Calculated properties

crystal, theory, Ta-C distance (reacting bond in the first reactant) [Å], Ta-C Mayer bond order (reacting bond in the first reactant), Hirshfeld charge on the Ta in the first reactant [e], H-Cl distance (reacting bond in the second reactant) [Å], H-Cl Mayer bond order (reacting bond in the second reactant)
the gas-phase protolysis Ta(CH3)2Cl3 + HCl → Ta(CH3)Cl4 + CH4, ωB97X-D3(BJ), 2.14, 1.11, 0.65, 1.28, 0.99